Task: estimate the HSE06 result for α-manganese(IV) oxide.
Answer: calculated electronic band gap 3.03 eV
In the lab, it shows a band gap of 1.3 eV (α).

Task: estimate the HSE06 result for C18H48Ge5 (No. 146).
Answer: calculated electronic band gap 5.61 eV

Task: estimate the r2SCAN+rVV10 result for PdSeBr2 (No. 2).
Answer: calculated electronic band gap 1.08 eV

Task: estimate the r2SCAN result for Sc3IrIn3Ge2 (P-62m).
Answer: calculated electronic band gap 0.00 eV